TASK predicts that V_O near the SiO₂/Si(110) interface (5.5 Å into the amorphous SiO2 from interface 2, at a site bonded to 2 Si) (remark: one site in one model; one charge is only metastable; not converged with the cell's size; the same calculation in HSE06 missed its lab check) has a trap energy E_T − E_V for the +2/+1 transition, referenced to the Si valence band of -0.70 eV and a trap energy E_T − E_V for the +2/0 transition, referenced to the Si valence band of -1.32 eV.